Task: estimate the r2SCAN+rVV10 result for Ir1 N2 O7 (Cmcm, #63).
Answer: calculated density 4.71 g/cm³, energy relative to competing phases 85 meV/atom, cohesive energy 4.07 eV atom⁻¹ and DOS at EF 0.16 per eV per atom

Q: What does r²SCAN give for As1 Mn1 Na1 (P4/nmm, #129)?
A: The calculated minimum direct energy gap is 1.31 eV.

Task: estimate the r2SCAN+rVV10 result for Ir2 O7 Si1 (P2, #3) (remark: the magnetic order is undecided).
Answer: total magnetic moment per atom 0.05 μ_B/atom

Task: estimate the r2SCAN+rVV10 result for Al2 F7 O2 (P-1, #2) (remark: the magnetic order is undecided).
Answer: total magnetic moment per atom 0.00 μ_B/atom

Q: What does r²SCAN give for Ag5 Hg1 Ti1 (P4/mmm, #123)?
A: The calculated density is 9.49 g/cm³, the energy relative to competing phases is 199 meV/atom, the cohesive energy is 2.62 eV atom⁻¹ and the DOS at EF is 0.41 per eV per atom.

Q: What does r2SCAN+rVV10 give for Bi2ZnZrO6 (P21/c)?
A: The cell volume per atom is 13.6 Å³ per atom.

Task: estimate the r²SCAN result for Sr3 Te5 W1 (I4/mcm, #140).
Answer: calculated density 5.79 g/cm³, energy relative to competing phases 355 meV/atom, cohesive energy 3.79 eV atom⁻¹ and DOS at EF 0.20 per eV per atom

Q: What does r2SCAN+rVV10 give for the (110) face of Fe1 Ge1 Mo1 (F-43m, #216) (spin polarisation off)?
A: The E_vac − EF is 4.58 eV.

Task: estimate the r²SCAN result for Al1 Ga1 La1 (P-6m2, #187).
Answer: total magnetic moment per atom 0.00 μ_B/atom

Task: estimate the r2SCAN+DMFT at 600 K with a fixed double counting result for As2 Fe2 Lu2 N6 Nb2 S1 Sr3 (I4mm, #107).
Answer: spectral weight on magnetic ions normalised to the total at the poorer edge of the DMFT energy gap, assigned 0 if there is no gap or a broad band sets it 0.00 %

Task: estimate the PBEsol+U+V (U and V by linear response) result for FeIrO3 (P63/mmc) (element: Fe).
Answer: highest PBEsol+U+V on-site magnetic moment 3.67 μB

Q: What does r²SCAN give for the (010) face of Hf1 O4 W1 (P21/c, #14)?
A: The surface energy is 1.66 J m⁻².

Q: What does r2SCAN+rVV10 give for Ir2 Ni2 S5 (P2/c, #13)?
A: The cell volume per atom is 14.8 Å³ per atom.

Q: What does r2SCAN+U give for ε-FeO(OH) (Pmn21)?
A: The calculated density is 4.43 g/cm³ and the energy relative to competing phases is 6 meV/atom.
As measured, FeO(OH) (goethite, Pnma) has a density of 4.37 g/cm³ (mineral specific gravity).

Q: What does r2SCAN+U+rVV10 give for the (0001) surface of Mn3C6N8S3 (P-6)?
A: The surface energy is 0.04 J m⁻².

Task: estimate the r2SCANh result for Ba1 In2 Te4 (Cccm, #66).
Answer: E_form -1.03 eV atom⁻¹

Q: What does r2SCAN+U give for Ge1 O5 Ti2 (Imma, #74)?
A: The cell volume per atom is 12.1 Å³ per atom.

Q: What does r2SCAN+rVV10 give for ordered In0.5Ga1.5S3 (Pc, #7)?
A: The cell volume per atom is 22.4 Å³ per atom.

Task: estimate the GGA-PBEsol result for Ni2Pd11InTe4 (P4/mmm).
Answer: calculated density 10.01 g/cm³, energy relative to competing phases 41 meV/atom and DOS at EF 0.59 per eV per atom

Q: What does r2SCAN+U+rVV10 give for Cu2 O4 Ti1 (P-1, #2)?
A: The calculated density is 5.41 g/cm³ and the energy relative to competing phases is 35 meV/atom.

Task: estimate the r²SCAN result for Nb4 Te4 V1 (P2/m, #10).
Answer: wavenumber of the lowest optical phonon at the Γ point 49 1/cm and ω_max(Γ) without LO-TO splitting 274 1/cm

Q: What does r²SCAN give for Cu2 Hf1 O5 (P21, #4) (remark: the magnetic order is undecided)?
A: The total magnetic moment per atom is 0.00 μ_B/atom.

Q: What does r2SCAN+rVV10 give for Co1 Sb2 Te5 (P-3m1, #164)?
A: The total magnetic moment per atom is 0.00 μ_B/atom.

Task: estimate the r2SCAN+rVV10 result for MnP-type iron(II) sulfide.
Answer: shear elastic modulus 45 GPa and modulus of elasticity 116 GPa

Task: estimate the r2SCAN+rVV10 result for Ag1 Ga1 O2 Sn1 (P-3m1, #164).
Answer: calculated density 7.67 g/cm³, energy relative to competing phases 199 meV/atom, cohesive energy 4.24 eV atom⁻¹ and DOS at EF 0.15 per eV per atom

Task: estimate the r2SCAN+rVV10 result for Hf3S5 (P-1).
Answer: calculated density 7.02 g/cm³, energy relative to competing phases 0 meV/atom, cohesive energy 6.23 eV atom⁻¹ and DOS at EF 0.30 per eV per atom

Task: estimate the r2SCAN+rVV10 result for As4 Ca4 Hf1 (C2/c, #15).
Answer: E_form -1.36 eV atom⁻¹

Task: estimate the r2SCAN+DMFT at 600 K with a fixed double counting, paramagnetic result for marcasite-type ruthenium dinitride.
Answer: Eg (DMFT, paramagnetic) 0.0 eV, m*/m_DFT from DMFT 1.12, DMFT-calculated electronic heat capacity coefficient per f.u. 2.2 mJ/(mol K²), maximum instantaneous local moment along a single axis (DMFT) 1.42 μB and largest long-lived local moment along one axis in paramagnetic DMFT 0.09 μB

Q: What does r²SCAN give for Ge1 O6 Ru1 Ti1 (Pc, #7)?
A: The calculated density is 5.80 g/cm³, the energy relative to competing phases is 18 meV/atom and the cohesive energy is 5.64 eV atom⁻¹.

Task: estimate the r²SCAN result for In1 Mo2 Ti1 (Fm-3m, #225).
Answer: total magnetic moment per atom 0.56 μ_B/atom

Q: What does r²SCAN give for the (120) face of ordered Ba0.5Sr1.5Si (Pmn21, #31)?
A: The surface energy is 0.67 J m⁻².

Q: What does r²SCAN give for Mg1 Mn2 Pd3 (Pmmm, #47)?
A: The E_form is -0.58 eV atom⁻¹.